InTh (I4/mmm)
functional: GGA-PBEsol
total magnetic moment per atom: 0.00 μ_B/atom

Cl10Ni2Pd3 (C2/m)
functional: r2SCAN+U+rVV10
total magnetic moment per atom: 0.00 μ_B/atom

wolframite-type NbO4Sc
functional: r²SCAN
heat of formation: -3.36 eV per atom

HgO (Pbcm)
functional: r2SCAN+rVV10
total magnetic moment per atom: 0.00 μ_B/atom

CaH5RhSr (Imm2)
functional: r²SCAN
total magnetic moment per atom: 0.00 μ_B/atom

Cl6FeW (Cc)
functional: r2SCAN+rVV10
average volume per atom: 22.4 A^3/atom

AuCuTe2Tl2 (Pmn21)
functional: r2SCAN+rVV10
heat of formation: -0.18 eV per atom

Tm2CdS4 (Fd-3m)
functional: G₀W₀@r2SCAN
remark: 4f levels left out
minimum over k of Ec(k) − Ev(k) in r2SCAN-based G0W0: 2.79 eV
energy difference between the lowest direct and fundamental quasiparticle gaps (G₀W₀, r²SCAN starting point): 0.00 eV
experimental value: optical gap = 2.4 eV (spinel, approximate, optical absorption)

OsRhGeP7 (P1)
functional: r²SCAN
calculated direct band gap: 0.63 eV

HgLi2O2 (Amm2)
functional: r²SCAN
heat of formation: -1.42 eV per atom

La4Cr4O11 (Pm)
functional: r2SCAN+U
heat of formation: -3.07 eV per atom

Ca2Sn (P63/mmc)
functional: r²SCAN
heat of formation: -0.75 eV per atom